First-principles data

oxygen at an interstitial site near the junction of orthorhombic-phase Hf0.5Zr0.5O2(100) and amorphous SiO2, 1.0 Å inside a-SiO2 from interface 2, coordinated by 1 O (q = +2) or by 1 Hf and 1 Si (q = -2) by r2SCAN (remark: one site in one model; a metastable level in HSE06; includes a wider rearrangement of the stack; the same calculation in HSE06 missed its lab check) -> ε(+1/0) − E_VBM (orthorhombic Hf0.5Zr0.5O2) 2.01 eV
O vacancy near the o-Hf0.5Zr0.5O2(100)/a-Al2O3 interface, distance to interface 1 = 1.3 Å, in a-Al2O3, Al coordination number 3 by r2SCAN (remark: one site in one model; includes a wider rearrangement of the stack; not converged with the cell's size; a lower structure may be missing; the same calculation in HSE06 missed its lab check) -> ε(+2/0) − E_VBM (orthorhombic Hf0.5Zr0.5O2) 3.00 eV